- a-In-Zn-O (cation ratio In:Zn = 1:3), In atom (bonded to 5 O and 1 H; to 5 O without the defect; 1.95 Å from the defect) at interstitial H (charge -1; as H on metal; nearest metals Zn at 1.6 Å, In at 1.9 Å, Zn at 2.4 Å, Zn at 3.1 Å and Zn at 3.4 Å): LAK on r²SCAN geometries (remark: such values missed their lab check, which had only other elements; a learned potential made the glass; usually not the lowest form at this charge) QCC C_Q for In-115 -119 MHz
- In-Ga-Zn oxide (amorphous, 1:2:1 metal atomic ratio), In atom (with a share of the trapped electrons; neighbours O at 2.13, 2.19, 2.23, 2.30 and 2.47 Å; nearest metal Zn at 2.66 Å; 2.08 Å from the defect) at an O vacancy (charge 0; the missing O was bonded to 2 In, 1 Ga and 1 Zn; nearest metals Zn at 1.7 Å, In at 2.1 Å, In at 2.1 Å, Ga at 2.5 Å and In at 3.3 Å): HSE06 on r²SCAN geometries (remark: such values missed their lab check, which had only other elements; a learned potential made the glass) QCC C_Q for In-115 -100 MHz, ηQ 0.43
- amorphous form of In2O3, In atom (bonded to 6 O at 2.10 to 2.22 Å), defect-free, melt-quenched sample 7: r²SCAN with semicore states (remark: such values missed their lab check, which had only other elements; a learned potential made the glass) QCC C_Q for In-115 145 MHz
- In-Ga-Zn oxide (amorphous, 3:1:1 metal atomic ratio), In atom (neighbours O at 2.11, 2.15, 2.29, 2.34 and 2.60 Å; H at 1.94 Å; nearest metal Ga at 3.38 Å; 1.94 Å from the defect) at an O vacancy holding two H (charge 0; as two H on metals; the missing O was bonded to 4 In; nearest metals In at 2.1 Å, In at 2.2 Å, In at 2.4 Å, In at 2.6 Å and In at 3.8 Å): HSE06 on r²SCAN geometries (remark: such values missed their lab check, which had only other elements; a learned potential made the glass; the structure isn't a minimum in HSE06) QCC C_Q for In-115 -268 MHz, ηQ 0.77
- underdense amorphous InGaZnO4 of density 5.53 g/cm³, In atom (bonded to 5 O and 1 H; to 6 O without the defect; 1.89 Å from the defect) at an O vacancy holding one H (charge -1; as H on metal; the missing O was bonded to 3 In and 1 Zn; nearest metals Zn at 2.1 Å, In at 2.3 Å, In at 2.5 Å, In at 2.5 Å and In at 2.8 Å): LAK on r²SCAN geometries (remark: such values missed their lab check, which had only other elements; a learned potential made the glass; it may ionize in a larger cell; metals trap two of the electrons, and in HSE06 such forms are almost never as stable as charge +1; the sign means little, as η is near 1) QCC C_Q for In-115 -100 MHz
- a-In-Ga-O (cation ratio In:Ga = 1:2), In atom (with a share of the trapped electrons; neighbours O at 2.09, 2.12, 2.14 and 2.60 Å; nearest metal Ga at 2.54 Å; 3.17 Å from the defect) at interstitial H (charge -1; as a hydroxyl; nearest metals Ga at 2.5 Å, In at 2.7 Å, Ga at 3.1 Å, In at 3.2 Å and Ga at 3.2 Å): LAK on r²SCAN geometries (remark: such values missed their lab check, which had only other elements; a learned potential made the glass; the structure isn't a minimum in HSE06; metals trap two of the electrons, and in HSE06 such forms are almost never as stable as charge +1; includes a lasting rearrangement of the glass) QCC C_Q for In-115 299 MHz, ηQ 0.57
- amorphous In-Ga-Zn oxide (In:Ga:Zn = 3:2:1), In atom (bonded to 6 O; 3.54 Å from the defect) at an O vacancy holding one H (charge -1; as H on metal; the missing O was bonded to 1 In, 1 Ga and 1 Zn; nearest metals In at 1.9 Å, Ga at 2.0 Å, Zn at 2.4 Å, In at 2.5 Å and Ga at 3.0 Å): r2SCAN meta-GGA (remark: such values missed their lab check, which had only other elements; a learned potential made the glass; it may ionize in a larger cell; metals trap two of the electrons, and in HSE06 such forms are almost never as stable as charge +1; includes a lasting rearrangement of the glass) QCC C_Q for In-115 -108 MHz, ηQ 0.53
- In-Ga-Zn oxide (amorphous, 4:1:1 metal atomic ratio), In atom (bonded to 5 O; 3.35 Å from the defect) at interstitial H (charge +1; as a hydroxyl; nearest metals Ga at 2.6 Å, In at 2.6 Å, In at 2.8 Å, In at 3.0 Å and In at 3.3 Å): HSE06 on r²SCAN geometries (remark: such values missed their lab check, which had only other elements; a learned potential made the glass; the structure isn't a minimum in HSE06; includes a lasting rearrangement of the glass) QCC C_Q for In-115 -352 MHz